Computed values

K2BiAsSnS6 [P3], under biaxial strain of +3% in the (0001) plane, other dimensions fixed by HSE06@PBE => calculated E_gap 1.64 eV
In2Ga3AuBi6 intermetallic [P3m1], at the lattice parameters of In2Ga3AuSb6 by DFT (LDA) => calculated E_gap 0.00 eV
ordered Sc0.75Ga0.25N [P3m1], at the lattice parameters of In3GaN4 by DFT-PBEsol => calculated E_gap 2.20 eV
TiTa intermetallic [P3m1], at p = 3 GPa by DFT-PBEsol => calculated E_gap 0.00 eV
ordered Rb0.5K0.5NbO3 [P4/mmm], +0.8% strain applied along the [001] axis by DFT (LDA) => calculated E_gap 1.32 eV
ordered Sn0.75Ge0.25O [Cm] by DFT-r2SCAN => calculated E_gap 1.67 eV
Ti3Ta2Nb2N7 [R3m] by WC => calculated E_gap 0.00 eV
cubic BaCl2 [Fm-3m] by PBE0@PBE => calculated E_gap 7.49 eV